Computed values

| Crystal | System | Method | Remark | ΔE_B(O 1s) with respect to the pristine-film O average [eV] |
|---|---|---|---|---|
| low-density amorphous InGaZnO4 (5.24 g/cm³) | O atom (of a hydroxyl; neighbours In at 2.22 Å (which has 5 O), In at 2.23 Å (6 O), In at 2.41 Å (3 O); H at 0.972 Å; 0.97 Å from the defect) at interstitial H (charge -1; as a hydroxyl; nearest metals In at 2.5 Å, In at 2.7 Å, Zn at 2.8 Å, In at 2.8 Å and In at 3.1 Å) | LAK ΔSCF on r²SCAN geometries | a learned potential made the glass; metals trap two of the electrons, and in HSE06 such forms are almost never as stable as charge +1; includes a lasting rearrangement of the glass; without the cell's charged background, about 0.2 eV higher per unit of positive charge | 1.62 |